DFT results

Sr2Cu (space group I4/mcm), (101) surface, 12.9 Å film by r2SCAN+SOC (remark: doubtful: it includes the strain energy of another functional's geometry) → surface energy 0.4 J/m^2
ZrNbSb(001) (space group I4/mmm), 22.3 Å film by AM05 (remark: doubtful: it includes the strain energy of another functional's geometry) → surface energy 1.1 J/m^2
Au3Ag5(100) (space group I-4m2), 6.1 Å film by HSE06 (remark: doubtful: it includes the strain energy of another functional's geometry) → surface energy 0.9 J/m^2
Hf3Si2 (space group P4/mbm), (101) surface, 6.4 Å film by rev-vdW-DF2 (remark: doubtful: it includes the strain energy of another functional's geometry) → surface energy 2.7 J/m^2
Co3Ga2Al(110) (space group P4/mmm), 6.0 Å film by r2SCAN+rVV10 (remark: doubtful: it includes the strain energy of another functional's geometry) → surface energy 2.2 J/m^2
BaAu2P4(100) (space group Fddd), 4.9 Å film by r²SCAN (remark: doubtful: it includes the strain energy of another functional's geometry) → surface energy 0.8 J/m^2
CmO2 (space group Fm-3m), (110) surface, 9.5 Å film by PBEsol+SOC → surface energy 1.2 J/m^2
LuCoH3(100) (space group Cmcm), 3.5 Å film by MACE-MPA-0 (machine-learned potential) → surface energy 1.1 J/m^2
CdZn3S2Te2(11-20) (space group P3m1), 8.3 Å film by r2SCAN+SOC (remark: doubtful: it includes the strain energy of another functional's geometry) → surface energy 0.3 J/m^2
ZrIrCu(100) (space group Cmcm), 4.2 Å film by GGA-PBEsol → surface energy 2.2 J/m^2
ScPd2Ga(110) (space group Fm-3m), 20.0 Å film by r2SCAN-L (remark: doubtful: it includes the strain energy of another functional's geometry) → surface energy 1.2 J/m^2
Pd2Ag7 (space group P-31m), (10-10) surface, 8.5 Å film by GGA-PBEsol → surface energy 1.4 J/m^2